DFT results

When splitting of CH3OH* into CH3* and OH* on the (110) face of molybdenum with preadsorbed fluorine at 10.7 × 10¹⁴ cm⁻² (periodic surface cell of 1.12 square nanometres) is calculated with r2SCAN+rVV10//rev-vdW-DF2 (remark: the same calculation in rev-vdW-DF2 missed its lab check on clean surfaces' barriers; the layer has a lower arrangement that the search missed; counts from the reactant's rearranged layer; the top may be too high, as its layer is in a higher form than the reactant's), the E_a of the reverse step, with the products adsorbed apart as the reference is 2.54 eV and the transition-state destabilization relative to the clean surface, both energies referenced to the gas (positive = less stable) is -0.42 eV. We ran RPBE//rev-vdW-DF2 on RhF* → Rh* + F* on B-precovered Rh(111) (23.8 B/nm²) (periodic surface cell of 1.01 square nanometres) (remark: the surface itself rearranges; the layer rearranges into a lower form than its reference; an adsorbed state may be short-lived; the layer has a lower arrangement that the search missed; the saddle has no imaginary mode on a rigid slab; counts from the reactant's rearranged layer) and found that its E_a of the reverse step, with the products adsorbed apart as the reference is 1.74 eV. When the reaction HCl* → Cl* + H* on Al/Ni-terminated NiAl(110) precovered with 8.5 O per nm² (periodic surface cell of 0.94 square nanometres) is calculated with optB88-vdW//rev-vdW-DF2 (remark: the same calculation in rev-vdW-DF2 missed its lab check on clean surfaces' barriers; the surface itself rearranges; the layer rearranges into a higher form than its reference, and a lower one may exist; the barrier may be too high, as the path starts above the reactants' lowest state), the E_a of the reverse step, with the products adsorbed apart as the reference is 1.17 eV. We ran optB88-vdW//rev-vdW-DF2 on O loss from adsorbed CH3C(O)CHC(CH2)O to give CH3CCHC(CH2)O* and O* on the Co/Si termination of CoSi(100) in the presence of preadsorbed Si (15.4 atoms nm⁻²) (periodic surface cell of 1.17 square nanometres) (remark: the same calculation in rev-vdW-DF2 missed its lab check on clean surfaces' barriers; the surface itself rearranges; the layer rearranges into a higher form than its reference, and a lower one may exist) and found that its E_a of the reverse step, with the products adsorbed apart as the reference is 1.58 eV and its transition-state destabilization relative to the clean surface, both energies referenced to the gas (positive = less stable) is -1.03 eV.